{"formula": "Y₂PdAg", "sg": "Fm3̄m, cubic", "xc": "PET-OMAD-S (machine-learned potential)", "Hill shear modulus [GPa]": 29.70, "VRH Young's modulus [GPa]": 79.63, "elastic modulus C11 [GPa]": 117.1, "elastic modulus C12 [GPa]": 66.24, "elastic modulus C44 [GPa]": 32.94, "Poisson's ratio (Voigt–Reuss–Hill average)": 0.341}
{"formula": "Cs₄H₃Br", "sg": "Pmmm, orthorhombic", "xc": "PET-MAD-S 1.6 (machine-learned potential)", "Hill shear modulus [GPa]": 5.68, "VRH Young's modulus [GPa]": 14.37, "Poisson's ratio (Voigt–Reuss–Hill average)": 0.265, "polycrystalline longitudinal elastic wave velocity vl [km s⁻¹]": 2.303, "shear sound speed (polycrystalline) [km s⁻¹]": 1.302, "ΘD (elastic) [K]": 128.2}
{"formula": "SrLa₂Zn₃", "sg": "P4/mmm, tetragonal", "xc": "PET-MAD-S 1.6 (machine-learned potential)", "Hill shear modulus [GPa]": 17.75, "VRH Young's modulus [GPa]": 46.04, "elastic modulus C11 [GPa]": 53.40, "elastic modulus C12 [GPa]": 29.08, "elastic modulus C13 [GPa]": 29.15, "elastic modulus C33 [GPa]": 58.64}
{"formula": "Ti₂PtAuIn₂", "sg": "P6̄m2, hexagonal", "xc": "MACE-MPA-0 (machine-learned potential)", "Hill shear modulus [GPa]": 26.81, "VRH Young's modulus [GPa]": 74.41, "elastic modulus C11 [GPa]": 190.3, "elastic modulus C12 [GPa]": 147.7, "elastic modulus C13 [GPa]": 58.56, "elastic modulus C33 [GPa]": 137.6}
{"formula": "HfAuGa", "sg": "F4̄3m, cubic", "xc": "PET-OMAD-S (machine-learned potential)", "Hill shear modulus [GPa]": 53.92, "VRH Young's modulus [GPa]": 142.7, "elastic modulus C11 [GPa]": 184.6, "elastic modulus C12 [GPa]": 109.3, "elastic modulus C44 [GPa]": 68.63, "Poisson's ratio (Voigt–Reuss–Hill average)": 0.323}
{"formula": "Be₄SO₇", "sg": "F4̄3m, cubic", "xc": "PET-OMat-S+D3(BJ) (machine-learned potential)", "Hill shear modulus [GPa]": 141.7, "VRH Young's modulus [GPa]": 341.7, "elastic modulus C11 [GPa]": 310.0, "elastic modulus C12 [GPa]": 135.4, "elastic modulus C44 [GPa]": 196.0, "Poisson's ratio (Voigt–Reuss–Hill average)": 0.206}
{"formula": "Sc2SbAs", "sg": "R-3m", "xc": "PET-OMAD-S (machine-learned potential)", "Hill shear modulus [GPa]": 40.74, "VRH Young's modulus [GPa]": 103.9, "elastic modulus C11 [GPa]": 124.3, "elastic modulus C12 [GPa]": 41.45, "elastic modulus C13 [GPa]": 62.75, "elastic modulus C33 [GPa]": 112.3}
{"formula": "ZrInSi₂", "sg": "P4/mmm, tetragonal", "xc": "PET-OMAD-S (machine-learned potential)", "Hill shear modulus [GPa]": 26.98, "VRH Young's modulus [GPa]": 74.56, "elastic modulus C11 [GPa]": 118.3, "elastic modulus C12 [GPa]": 113.0, "elastic modulus C13 [GPa]": 76.83, "elastic modulus C33 [GPa]": 177.9}